DFT results

Compound	Space group	Case	Method	Remark	Result
an antiparallel bilayer of HfSe2 sliding from AbC AcB to AbC BaC stacking	-	at -2% biaxial strain, sites lettered from the bottom, anions in capitals	rev-vdW-DF2	not checked against measurements; rough, as the gap is nearly or fully closed; sensitive to the choice of valence shells	γ$_{DW}$ (shear, Frenkel-Kontorova) 0.657 eV/nm; tensile domain-wall energy per unit length in the FK model 1.051 eV/nm; tensile domain wall thickness in the FK model 7.22 nm
diamond cubic Si	Fd-3m	Co on Si's site, net spin 1 μB at charge 0 and 2 μB at charge -1	DD-r2SCAN + one-dimensional multiphonon theory with HSE06 coupling	may be a broken-symmetry spin state; from an extrapolated curve; other routes probably dominate; such values missed their lab check badly, and real capture can be far faster	electron-capture cross section of the 0 charge state at 300 K, direct multiphonon process 6.1e-21 cm²; hole capture cross section by direct multiphonon emission at 300 K for the defect in charge state -1 2.8e-19 cm²
pristine α-Al$_{2}$O$_{3}$(0001)	-	C atom (bonded to 2 H, O and C; one of 4 alike) of intact adsorbed Si(OEt)4, surface coverage 0.73 nm⁻²	PBEsol ΔSCF on r2SCAN+rVV10 geometries	its lab check passed, but had no case like this	C 1s BE (vs. E$_{vac}$ of the adsorbate-free surface, one-point calibration to experiment) 292.05 eV
gaseous Ge(CH2SiMe3)Cl3	-	-	PBE0-D3(BJ)	-	R(Ge-C), central atom-ligand 1.913 Å; R(Ge-Cl), central atom-ligand 2.138 Å; intrinsic atomic orbital charge on the central Ge 1.04 e; Bader charge of the central Ge atom 1.86 e
clean Mo(110) surface	-	reaction MoO2(acac)2 → MoO(acac)2* + O* (MoO2(acac)2 = bis(acetylacetonato)dioxomolybdenum) at a full inhibitor layer of butanethiol (bound by BuSH → C4H9S* + ½ H2; 5.9 per nm²), less one molecule per cell,, A = 1.54 nm², P = 10 Pa	transition-state theory on r2SCAN+rVV10	not checked against measurements; from a constrained structure, not a true saddle; the inhibitors move aside, over an unknown barrier; the top may be a constrained point on the way into the layer; with estimated vibrations	log10 of the net turnover frequency in s⁻¹ at 150 °C, neglecting competing reactions -22.7; log10 of the net turnover frequency in s⁻¹ at 250 °C, neglecting competing reactions -18.9; log10 of the net turnover frequency in s⁻¹ at 350 °C, neglecting competing reactions -16.3
clean Ru(0001) surface	-	reaction Ru(EtCp)2 → C14H17Ru* + H* (by C-H scission; Ru(EtCp)2 = bis(ethylcyclopentadienyl)ruthenium) at a full inhibitor layer of hexafluoroacetylacetone (enol) (bound by Hhfac → C5HO2F6* + ½ H2; 2.5 per nm²), less one molecule per cell,, A = 1.57 nm², P = 10 Pa	transition-state theory on rev-vdW-DF2//r2SCAN+rVV10	not checked against measurements; with estimated vibrations	lg(k/s⁻¹) for the reaction starting from the adsorbed state, 250 °C 12.8; decadic logarithm of the reverse reaction rate constant, k in s⁻¹, at 250 °C 10.1; base-10 logarithm of the reactive sticking coefficient, 250 °C 0.0
F-adsorbed InP(110) (θ = 10.9 F/nm², initially adsorbate-free surface)	-	reaction 1/2 F2(g) → F(surface), 1.47 nm² surface cell	RPBE//r2SCAN+rVV10	r2SCAN+rVV10 missed its lab check on metals; a rebuilt layer, which a real surface needn't reach	cumulative average reaction energy up to this coverage, starting from zero -3.00 eV; mean energy of reaction for raising the coverage from 8.2 per nm² to this value -2.77 eV
bixbyite indium oxide	-	tin-on-indium substitution, charge +1, on the In site with 6 O at 2.18 Å, atom: In with 6 O at 2.12 to 2.27 Å, 3.4 Å from the defect	PBEsol ΔSCF on r2SCAN geometries	such values missed their lab check, which had only other elements	ΔE$_{B}$(In 3d) relative to the same site in the perfect lattice 0.41 eV; In 3d BE shift referenced to the mean over In sites in the pristine host 0.43 eV
interstitial H near the interface of SiO2 on the polar faces of 4H-SiC	-	4.1 Å into the amorphous SiO2 from interface 2, the C face, (000-1), of 4H-SiC against SiO2, bonded to 1 O at charge +1, bonded to 1 Si at charge -1	TASK	one site in one model; the same calculation in HSE06 missed its lab check	effective correlation energy U_eff at charge state 0 -1.35 eV
clean W(110) surface	-	HfCl4 adsorbed on a full inhibitor layer of benzotriazole (bound by benzotriazole → C6H5N3*; 2.0 per nm²), A = 1.48 nm², P = 10 Pa	transition-state theory on rev-vdW-DF2//r2SCAN+rVV10	not checked against measurements; with estimated vibrations	log10 θ$_{eq}$ of the intact molecule at 250 °C, neglecting reactions -3.6
gas-phase dissociation Ta(NEtMe)⁺ (rearranged) → Ta + NEtMe⁺ (rearranged)	-	-	ωB97M-V//ωB97X-D3(BJ)	not checked against measurements; a ground state's spin is unsure; an atom's spin-orbit lowering may be too small	D(0 K) 2.00 eV
non-crystalline In–Ga–Zn oxide with [In]:[Ga]:[Zn] = 1:2:1	-	O atom (bonded to 3 Ga; 2.60 Å from the defect) at interstitial H (charge -1; as H on metal; nearest metals Ga at 1.7 Å, Zn at 1.7 Å, Ga at 2.5 Å, Zn at 2.7 Å and Ga at 3.0 Å)	HSE06 on r2SCAN geometries	such values missed their lab check; a learned potential made the glass; usually not the lowest form at this charge; includes a lasting rearrangement of the glass	¹⁷O quadrupole coupling constant (C_Q) 5.62 MHz
diamond-cubic germanium	-	substitutional chromium, μ$_{tot}$(q = 0) = 2 μB, μ$_{tot}$(q = -1) = 3 μB	HISS	may be a broken-symmetry spin state; such values missed their lab check	emission FWHM at 0 K for hole capture in charge state -1 0.09 eV
amorphous oxide of Ga and Zn in the atomic ratio 1:5	-	O atom (bonded to 4 Zn; 3.07 Å from the defect) at interstitial H (charge -1; as H on metal; nearest metals Zn at 1.7 Å, Zn at 1.8 Å, Zn at 2.6 Å, Zn at 3.3 Å and Zn at 3.3 Å)	r²SCAN	not checked against measurements; a learned potential made the glass; usually not the lowest form at this charge; without the cell's charged background, about 0.2 eV higher per unit of positive charge; with the core hole its sign may differ	initial-state O 1s binding energy relative to the average for oxygen in the defect-free film 0.08 eV; initial-state ΔBE(O 1s) vs. the same atom without the defect -0.09 eV
polar Pca2₁ phase of Hf$_{0.5}$Zr$_{0.5}$O$_{2}$ doped with N on 9.38% of anion sites and compensated by vacancies on 4.69% of O sites	-	fully relaxed, single Hf$_{16}$Zr$_{16}$O$_{55}$N$_{6}$ SQS	LDA	not checked against measurements; the polar phase is strongly distorted; a more distorted form of the stress-free polar phase is lower	polycrystalline bulk modulus in the Hill approximation 230 GPa; shear modulus (Voigt–Reuss–Hill average) 93 GPa
TaC/o-HfO$_{2}$/TaC stack in short circuit ((001)-oriented Pca2_1 film, C-terminated (111) electrodes)	-	8 cation planes thick, rock-salt TaC strained to fit the film, single domain, polarization counted from cubic fluorite, planes counted from the interface that the polarization points away from	r2SCAN+rVV10	not checked against measurements; an electrode reconstructed; an interface reacted	DOS at the Fermi level in cation layer 7 0.0024 per eV per cation; DOS at the Fermi level in cation layer 8 0.050 per eV per cation
non-crystalline In–Ga–Zn oxide with [In]:[Ga]:[Zn] = 2:1:1	-	O atom (bonded to 2 In and 1 Ga; 3.47 Å from the defect) at interstitial H (charge -1; as H on metal; nearest metals Zn at 1.6 Å, Zn at 1.7 Å, In at 2.6 Å, Ga at 2.9 Å and Zn at 3.2 Å)	r²SCAN	such values missed their lab check; a learned potential made the glass; usually not the lowest form at this charge; includes a lasting rearrangement of the glass	¹⁷O quadrupole coupling constant (C_Q) 5.64 MHz; η (EFG) 0.28
a bilayer of α-In2Se3 (fourfold side up) on α-In2Se3 (fourfold side down) in AbBcA BaCcB stacking	-	under a vertical pressure of 2 GPa, sites lettered from the bottom, anions in capitals	LDA	not checked against measurements; a layer's own planes slip at some shifts, so it may keep its form only by symmetry	van der Waals gap (distance between facing atomic planes) 2.552 Å; out-of-plane potential difference (top minus bottom, in vacuum) 59.8 mV; rigid-layer shear (C) mode frequency 19.0 1/cm; interlayer breathing mode frequency in the rigid-layer approximation 33.4 1/cm; difference in mean electrostatic potential at the atomic sites (upper layer minus lower) 60.5 mV
GaAs	F-43m	Be on Ga's site at the As core of the 90° Shockley partial, Burgers vector 1/6⟨112⟩, line along ⟨110⟩, glide plane (111), core structure: glide set, with the double-period reconstruction, one defect per 16.0 Å of line	r²SCAN	this method missed its lab check in Si; includes the potential of a charged line, which depends on the cell	E$_{b}$ to the dislocation (q = -1, E$_{b}$ > 0 attractive) 0.39 eV
reaction MoCl$_{5}$* + Si* → MoCl$_{4}$* + SiCl* on Si-terminated tetragonal MoSi$_{2}$(112)	-	-	harmonic transition-state theory on RPBE//rev-vdW-DF2	the surface itself rearranges; a lower path, on which other bonds change too, may exist; further bonds break past the saddle	log10 of the forward rate constant in s⁻¹ at 200 °C, per site at unit coverages 5.4; log10 of the forward rate constant in s⁻¹ at 300 °C, per site at unit coverages 6.8; log10 of the forward rate constant in s⁻¹ at 400 °C, per site at unit coverages 7.7; common logarithm of the rate constant of the back reaction in s⁻¹ per site, at 300 °C and unit coverages 5.1
wurtzite AlN with In on 8.33% of the cation sites	-	(0001) film at -1% biaxial strain, one quasi-random Al44In4N48 cell, uniform polarization reversal through the layered hexagonal structure	r2SCAN+rVV10	this method missed its lab check; real films switch at far lower fields	homogeneous-switching coercive field from the path's steepest slope, forward 43.7 MV/cm; intrinsic coercive field for backward switching, from the steepest slope of the energy path 43.7 MV/cm
amorphous-phase GeSe$_{2}$	-	reaction Se-Se + HF → Se-F + H-Se of one molecule with one Se-Se bond, at one 2.41 Å bond picked for a low transition state and for a low product, with the attacked Se bonded to 1 Ge and 1 Se, and the leaving Se to 1 Ge and 1 Se at an angle of 86° to the bond	PBE0-D3(BJ) on r2SCAN+rVV10 geometries	barely checked against measurements; a learned potential made the glass; probably about 0.2 eV too low, to judge by coupled cluster on molecules	E(TS) − E(free molecule) − E(empty glass) 1.11 eV; E$_{TS}$ − E(lowest state of the molecule beside the bond) 1.60 eV
gas-phase reaction PtMe2(cod) + H2O → PtMe(OH)(cod) + CH4	-	cod: 1,5-cyclooctadiene	PBE0-D3(BJ)	-	magnitude of the imaginary frequency at the transition state 1320 1/cm; length of the O-H bond being cleaved at the first-order saddle point 1.276 Å; length of the Pt-C bond being cleaved at the first-order saddle point 2.399 Å; d$_{TS}$(C-H), forming bond 1.363 Å; d$_{TS}$(Pt-O), forming bond 2.265 Å
benzotriazole adsorbed on hydroxylated anatase TiO2(001), with 4.7 terminal OH per nm²	-	intact molecule, surface coverage 0.78 nm^-2	r2SCAN+rVV10	the real surface's reconstruction is left out	deformation energy of the substrate 0.49 eV; E$_{def}$(adsorbate) 0.04 eV; adsorbate-surface interaction energy E$_{int}$ at the adsorbed geometry -1.66 eV; E$_{ads}$,nl (nonlocal dispersion part of the adsorption energy) -0.42 eV